DFT results

HSE06 predicts that the (310) surface of Sr2LaCu2GaO7 (Ima2) (ending in Cu over Cu and Sr, from the bulk band edges) has an EA of 2.89 eV.